With r2SCAN, we obtain for Hf3TaV8 (P3m1) a n(Hf 5d) per atom summed over filled states of 3.1, a centre of gravity of the occupied Hf 5d states with respect to the Fermi energy of -1.31 eV, a n(Ta 5d) per atom summed over filled states of 4.0, a centre of gravity of the occupied Ta 5d states with respect to the Fermi energy of -1.37 eV, a n(V 3d) per atom summed over filled states of 4.0 and a centre of gravity of the occupied V 3d states with respect to the Fermi energy of -1.18 eV.

With r2SCAN+U, we obtain for Rb3Ba2UO6 (C2/m) a n(Rb 4p) per atom summed over filled states of 5.9, a band center ε_4p − E_VBM of occupied Rb states of -11.58 eV, a n(Ba 5p) per atom summed over filled states of 5.9, a band center ε_5p − E_VBM of occupied Ba states of -12.06 eV, a n(U 6d) per atom summed over filled states of 1.7 and a band center ε_6d − E_VBM of occupied U states of -3.34 eV.

Calculations on Sc6Cu2Al (Immm, no. 71) with r2SCAN yield a n(Sc 3d) per atom summed over filled states of 1.8, a centre of gravity of the occupied Sc 3d states with respect to the Fermi energy of -1.30 eV, a n(Cu 3d) per atom summed over filled states of 9.6, a centre of gravity of the occupied Cu 3d states with respect to the Fermi energy of -3.69 eV, a n(Al 3p) per atom summed over filled states of 2.9 and a centre of gravity of the occupied Al 3p states with respect to the Fermi energy of -1.99 eV.

Calculations on C12H10CdN2O4 (I4_122, no. 98) with r2SCAN+rVV10 yield a n(N 2p) per atom summed over filled states of 3.6, a band center ε_2p − E_VBM of occupied N states of -4.35 eV, a n(H 1s) per atom summed over filled states of 0.7, a band center ε_1s − E_VBM of occupied H states of -5.90 eV, a n(Cd 4d) per atom summed over filled states of 10 and a band center ε_4d − E_VBM of occupied Cd states of -5.99 eV.

With r2SCAN+rVV10, we obtain for cesium sodium yttrium chloride (Fm-3m, no. 225) a n(Cs 5p) per atom summed over filled states of 6.0, a band center ε_5p − E_VBM of occupied Cs states of -5.81 eV, a n(Y 4d) per atom summed over filled states of 1.7, a n(Cl 3p) per atom summed over filled states of 5.6 and a band center ε_3p − E_VBM of occupied Cl states of -0.99 eV.

Calculations on C2H5CuO4P (P2_1/c, no. 14) with r2SCAN+rVV10 yield a n(Cu 3d) per atom summed over filled states of 9.2, a band center ε_3d − E_VBM of occupied Cu states of -1.72 eV, a n(H 1s) per atom summed over filled states of 0.6, a band center ε_1s − E_VBM of occupied H states of -6.00 eV, a n(C 2p) per atom summed over filled states of 3.2 and a band center ε_2p − E_VBM of occupied C states of -3.88 eV.

With r2SCAN+rVV10, we obtain for strontium zirconium selenide (Pnma, no. 62) a n(Zr 4d) per atom summed over filled states of 2.6, a n(Se 4p) per atom summed over filled states of 4.9 and a band center ε_4p − E_VBM of occupied Se states of -2.60 eV.

With r2SCAN+rVV10, we obtain for Fr2Ag2TiSe4 (C222, no. 21) a n(Ag 4d) per atom summed over filled states of 9.8, a band center ε_4d − E_VBM of occupied Ag states of -3.63 eV, a n(Ti 3d) per atom summed over filled states of 2.8, a band center ε_3d − E_VBM of occupied Ti states of -2.17 eV, a n(Se 4p) per atom summed over filled states of 4.9 and a band center ε_4p − E_VBM of occupied Se states of -2.28 eV.

With r2SCAN+rVV10, we obtain for C4H12N2O13Sr2 (P-1, no. 2) a n(H 1s) per atom summed over filled states of 0.5 and a band center ε_1s − E_VBM of occupied H states of -5.02 eV.

Calculations on CsHgPdF5 (Imma) with r2SCAN yield a n(F 2p) per atom summed over filled states of 5.7 and a band center ε_2p − E_VBM of occupied F states of -4.53 eV.

Calculations on CaCrO(AsO4) (P2_12_12_1, no. 19) with r2SCAN+U yield a n(O 2p) per atom summed over filled states of 5.0 and a band center ε_2p − E_VBM of occupied O states of -4.28 eV.

With r2SCAN+rVV10, we obtain for CsRb2HfBr8 (P2/m) a n(Cs 5p) per atom summed over filled states of 6.0, a centre of gravity of the occupied Cs 5p states with respect to the Fermi energy of -7.85 eV, a n(Rb 4p) per atom summed over filled states of 6.0, a centre of gravity of the occupied Rb 4p states with respect to the Fermi energy of -10.22 eV, a n(Hf 5d) per atom summed over filled states of 2.5 and a n(Br 4p) per atom summed over filled states of 5.4.

Calculations on MgTiIrIn (P4mm, no. 99) with r2SCAN yield a n(In 5p) per atom summed over filled states of 2.7 and a centre of gravity of the occupied In 5p states with respect to the Fermi energy of -3.22 eV.

With r2SCAN, we obtain for TaVMo6 (Cmmm) a n(Ta 5d) per atom summed over filled states of 3.9, a centre of gravity of the occupied Ta 5d states with respect to the Fermi energy of -2.51 eV, a n(V 3d) per atom summed over filled states of 3.8, a centre of gravity of the occupied V 3d states with respect to the Fermi energy of -1.79 eV, a n(Mo 4d) per atom summed over filled states of 5.2 and a centre of gravity of the occupied Mo 4d states with respect to the Fermi energy of -2.61 eV.

With r2SCAN, we obtain for lead tellurate (C2/c, no. 15) a n(Te 5p) per atom summed over filled states of 1.3, a band center ε_5p − E_VBM of occupied Te states of -5.81 eV, a n(O 2p) per atom summed over filled states of 5.0 and a band center ε_2p − E_VBM of occupied O states of -2.61 eV.

With r2SCAN, we obtain for Sc12Co5In (Immm, no. 71) a n(In 5p) per atom summed over filled states of 3.1 and a centre of gravity of the occupied In 5p states with respect to the Fermi energy of -1.70 eV.